r2SCAN+rVV10 run on α-cristobalite SiO2(101) with 4.9 single silanols per nm², band of the Si-O stretch of OH bonded to Si (mixed with the bend of OH bonded to Si; motion of the slab's own bonds; 2 modes per cell) at the reacting site before the step Mo(CO)6 → Mo(CO)5* + CO, 1.6 nm² cell (remark: such values missed their lab check in r2SCAN+rVV10) finished: intensity-weighted harmonic frequency ΣI_iω_i/ΣI_i = 908 cm-1
rev-vdW-DF2 run on a 6-atom Au cluster on bare monoclinic HfO2(-111), unreacted with the surface (remark: the same calculation in r2SCAN+rVV10 missed its lab check; rests on an intact structure that is metastable against reacting with the surface; the flat form isn't level) finished: energy of the heaped or upright form less the flat-lying form = -0.26 eV
r2SCAN with semicore states run on InGaZnO₄ quenched into the amorphous state at 270 K ps⁻¹, O atom (bonded to 1 In, 1 Ga and 1 Zn at 1.86 to 2.06 Å), defect-free, quenched sample 2 (remark: such values missed their lab check; a learned potential made the glass) finished: ¹⁷O NMR quadrupolar coupling parameter C_Q = 3.82 MHz
r2SCAN+rVV10//rev-vdW-DF2 run on reaction Ru(cymene)(chd)(g) + 2 CH3CH2OH(g) → Ru(s) + C6H6(g) + 2 CH3CHO(g) + 5 C2H4(g), chd: 1,3-cyclohexadiene, cymene: p-cymene (remark: this method missed its lab check, putting depositions too far uphill) finished: ZPE-uncorrected reaction energy (electronic energies only) = 4.54 eV, reaction free energy at 200 °C with each gas at 1 bar = -0.06 eV, reaction free energy at 300 °C with each gas at 1 bar = -0.91 eV, reaction free energy at 400 °C with each gas at 1 bar = -1.74 eV
r2SCAN molecular dynamics run on bare Cu(111), one impact of a neutral 5 eV H atom, incident along the normal, aimed at a point 0.1 Å from the highest Cu atom, on a line that passes 0.10 Å from Cu at the top and 1.36 Å from Cu 2.1 Å below the top, slab at 0 K (remark: not checked against measurements; one trajectory, not a mean; leaves out the loss to the electrons, which may be larger) finished: final count N_broken of broken slab bonds = 0.00
r2SCAN+rVV10 run on clean W(110), reaction [C5H7O2]* + HfCl4 → Cl* + [C5H7O2]HfCl3* at a full inhibitor layer of acetylacetone (enol) (bound by Hacac → C5H7O2* + ½ H2; 2.7 per nm²), 1.48 nm² cell (remark: an unconfirmed saddle) finished: Bader charge of the reacting W atom at the transition state = 0.15 e, Bader charge of the reacting O atom at the transition state = -1.17 e, Bader charge of the reacting Hf atom at the transition state = 2.37 e, Bader charge of the reacting Cl atom at the transition state = -0.68 e
ωB97M-V//ωB97X-D3(BJ) run on gaseous CoMe(CO)2⁺, cation of: dicarbonyl(methyl)cobalt (remark: a ground state's spin is unsure) finished: spin multiplicity of the ground state = 2
transition-state theory on r2SCAN+rVV10 run on Si(100)-(2×1), with one H on each dimer atom, reaction TiBr4 → TiBr3* + Br* (opening one of the surface's Si-Si bonds), 1.18 nm² cell, gas at 10 Pa (remark: this method missed its lab check on sticking probabilities; the product can fall back, so it assumes a further step that takes 1 s; with estimated vibrations) finished: log10 of the net rate per site in s⁻¹ at 150 °C, for this reaction in the absence of competing ones = -20.2, log10 of the net rate per site in s⁻¹ at 250 °C, for this reaction in the absence of competing ones = -19.0, log10 of the net rate per site in s⁻¹ at 350 °C, for this reaction in the absence of competing ones = -18.1, log10 of the net rate per site in s⁻¹ at 450 °C, for this reaction in the absence of competing ones = -17.5
RPBE//rev-vdW-DF2 run on surface decomposition of Mo(CH₂CHCHCH₂)* to Mo* + CH₂CHCHCH₂* over Mo(110) (remark: this method puts whole depositions too far uphill) finished: energy change of the surface reaction, each species adsorbed on its own = 0.00 eV